Calculated properties

1. GaTa₃O₉ (space group Pmma): HSE06 formation enthalpy -2.7 eV per atom
2. MnCoGa (space group I4mm), (103) surface: r2SCAN surface energy σ 1.8 J/m2